Simulation summary

ScIrAu2 (P4/mmm, no. 123)
functional: r2SCAN meta-GGA
free-carrier plasma frequency: 3.06 eV
RMS Fermi velocity: 6.17 ×10⁵ m/s
ρλ: 35.0 ×10⁻¹⁶ Ω m²
minimum plasma energy ħω_p: 2.64 eV
highest plasma frequency ωp in any direction: 3.24 eV
resistivity × MFP along the best axis: 29.5 ×10⁻¹⁶ Ω m²

SnGeSe4 (P-42c)
functional: r²SCAN+rVV10 shifted to the HSE06 gap
calculated absorption edge offset above Eg: 0.28 eV
direct absorption onset at α = 10 μm⁻¹: 2.82 eV
linear absorption coefficient (direct transitions, 589 nm): 3.7 per μm
ideal solar cell efficiency η (thickness L = 0.5 μm, direct absorption): 26.5 %